First-principles data

According to r²SCAN, TlScLi (P$\bar{6}$m2) has a volume of 20.9 Å³/atom.
According to r2SCAN+rVV10, Ra$_{3}$As$_{2}$S$_{8}$ (P2$_{1}$/c) has a formation energy of -1.30 eV/atom.
At the r²SCAN level, Mn2FeO4 (Fd-3m) shows a volume of 10.7 Å³/atom.
According to r²SCAN, Fe$_{2}$HfP (I4/mmm) has a density of 10.62 g/cm³, an energy above competing phases of 572 meV/atom, a cohesive energy of 4.91 eV/atom and a states at Fermi level of 0.26 per eV per atom.
At the HSE06 level, VNaO$_{2}$F$_{2}$ (I4$_{1}$md) shows a calculated band gap of 3.20 eV.
According to GGA-PBE, EuKI$_{3}$ (Cmcm) has a volume of 44.6 Å³/atom.
According to GGA-PBE, CdKSb (P6$_{3}$/mmc) has a formation energy of -0.41 eV/atom.
According to GGA-PBE, CsMnFeS3 (C2221) has a density of 3.49 g/cm³, an energy above competing phases of -27 meV/atom and a cohesive energy of 3.97 eV/atom.
According to r2SCAN+rVV10, NaSiO$_{4}$H$_{3}$ (R3) has a calculated band gap of 5.54 eV.
At the r²SCAN level, WRbF$_{4}$ (P4/mbm) shows a largest atomic moment of 1.41 μB, a magnetisation of 0.00 T and a lead of parallel spins over the best other order of -40 meV per magnetic atom.
At the r2SCAN+U level, AlNiO$_{2}$ (R$\bar{3}$m) shows a formation energy of -2.19 eV/atom.
At the r²SCAN level, Mn$_{2}$EuB$_{6}$ (Immm) shows a volume of 9.4 Å³/atom.